Calculated properties

harmonic transition-state theory on r²SCAN+rVV10//rev-vdW-DF2 predicts that the reaction C2* → 2 C* on Al/Cu-terminated η2-CuAl(001) (axes b < c < a) (remark: the same calculation in rev-vdW-DF2 missed its lab check on barriers; the surface itself rearranges) has a log10 of the rate constant of the forward reaction in s⁻¹ at 200 °C of -18.1, a log10 of the rate constant of the forward reaction in s⁻¹ at 300 °C of -12.7, a log10 of the rate constant of the forward reaction in s⁻¹ at 400 °C of -8.9 and a 300 °C reverse rate constant per site at unit coverages, log10(k/s⁻¹) of -2.6.
ωB97M-V//ωB97X-D3(BJ) gives the gas-phase dissociative electron attachment e⁻ + SbH2(OSiMe3) → SbH(OSiMe3) + H⁻ (remark: not checked against measurements) an E_th (thermochemical, 0 K) of 1.93 eV.
rev-vdW-DF2//r²SCAN+rVV10 gives ZrCl₄/anatase-TiO₂(001), clean surface (coverage 0.78 per nm², intact) (remark: not checked against measurements; the real surface's reconstruction is left out; the surface is metastable, as it has a lower form; a bond of the surface opens) a binding energy to the surface (negative if bound) of -3.46 eV.
GGA-PBEsol gives Ru_3/α-cristobalite SiO₂(101), Cl coverage 4.9 per nm² (lowest form found, unreacted with the surface) (remark: the same calculation in r2SCAN+rVV10 missed its lab check; may include a change of the surface itself; rests on an intact structure that is metastable against reacting with the surface) an energy gain per atom on clustering of isolated adatoms (positive if clustering is favorable) of 1.69 eV.